DFT results

| compound | symmetry | case | theory | remark | result |
|---|---|---|---|---|---|
| tetragonal Ca6Fe5Ge5O24 | I41/a, #88 | - | r2SCAN+U | - | bulk modulus 138 GPa |
| monoclinic Cr2TiO5 | C2/c, #15 | - | r2SCAN+U | - | density 4.72 g/cm³; energy above competing phases 55 meV/atom |
| BaCaH4 | Pnma | (001) surface | r2SCAN | perhaps lowered by a distortion | surface energy 0.4 J/m² |
| monoclinic La3ZnAlSeS6 | P21, #4 | - | G0W0 from r2SCAN | - | calculated band gap by G0W0 3.63 eV |
| AlCrV2O6 | R3 | - | HSE06 | - | formation energy -2.7 eV per atom |
| triclinic Sr4Ca6(O2)(PO4)6 | P-1, #2 | - | HSE06 | - | calculated band gap 5.0 eV |
| orthorhombic YGaC | Cmcm, #63 | - | r2SCAN | - | formation energy -0.4 eV per atom |
| hexagonal NdFe4B | P6/mmm, #191 | - | r2SCAN | - | formation energy -0.1 eV per atom |